Crystal & Case & Functional & Remark & E$_{ads}$ for reactive adsorption from the gas phase (negative if exothermic) [eV] \\
\hline
MoO2Cl2 adsorbed on GaN(10-10), with one F on each top Ga and one H on each top N & coverage 1.01 per nm², reacted: MoO2FCl2 (with F from the surface, on F and Ga) & RPBE-D3//r2SCAN+rVV10 & not checked against measurements; other products may be lower & -0.87 \\